1. an adatom of Cr on free-standing monolayer 1T-SnS2: HSE06 hybrid DFT (remark: the adatom has sunk in, nearly as a split interstitial; not checked against measurements) binding energy of the free neutral atom to the sheet (positive if bound) 2.60 eV
2. an adatom of F on free-standing monolayer WS2 (2H) under 2% biaxial compression: rev-vdW-DF2 (remark: not checked against measurements) binding energy of the free neutral atom to the sheet (positive if bound) 1.65 eV
3. adsorbed Au atom on free-standing monolayer 2H-WSe2 under 2% biaxial compressive strain: r2SCAN+rVV10 (remark: not checked against measurements) binding energy of the free neutral atom to the sheet (positive if bound) 0.94 eV
4. In_ad on free-standing ML GaS: r2SCAN+rVV10 (remark: not checked against measurements) binding energy of the free neutral atom to the sheet (positive if bound) 0.82 eV